Calculated properties

Q: What does rMS-RPBEl give for the point defect W_V (site 1 of 2) in TiTaV2O6 [R3, #146] (1/8 substitution)?
A: The spin polarization ratio near the Fermi energy is -13.97 %, the total magnetic moment per cell is 19 μ_B and the largest atomic spin magnetic moment is 2.404 μ_B.

Task: estimate the r2SCAN result for the point defect Pt_Co in C15 HfCo2 (1/16 substitution) (remark: doubtful: two programs disagree under PBEsol).
Answer: spin polarization ratio near the Fermi energy -29.75 %, total magnetic moment per cell 15.87 μ_B and largest atomic spin magnetic moment 1.366 μ_B

Task: estimate the WC result for the point defect Mn_Cu in AgCuAl6 [Fm-3m, #225] (1/4 substitution) (remark: doubtful).
Answer: spin polarization ratio near the Fermi energy -2.95 %

Q: What does SCAN+rVV10 give for the neutral point defect Zn_Ta in TaMn4Zn [F-43m, #216] (24 atoms per supercell)?
A: The spin polarization ratio near the Fermi energy is 32.58 %.

Q: What does HSE06 give for the (100) surface of CaMnRuSi2 [I-4m2] (6.0 Å film) (remark: doubtful)?
A: The spin polarization ratio near the Fermi energy is -5.99 %.

Task: estimate the r2SCAN result for a (11-20)-oriented SrCoGe2 surface [R-3m, #166] (film thickness 4.0 Å) (remark: doubtful).
Answer: spin polarization ratio near the Fermi energy -2.58 %

Task: estimate the HSE06 result for the neutral point defect V_Cu in PtNiCu2 [I4/mmm, #139] (32 atoms per supercell).
Answer: spin polarization ratio near the Fermi energy -12.78 % and largest atomic spin magnetic moment 0.980 μ_B

Q: What does r2SCAN give for Mn substituting for V in B2 VRu [Pm-3m] (6.25% Mn)?
A: The spin polarization ratio near the Fermi energy is 56.02 %, the total magnetic moment per cell is 15.27 μ_B and the largest atomic spin magnetic moment is 3.884 μ_B.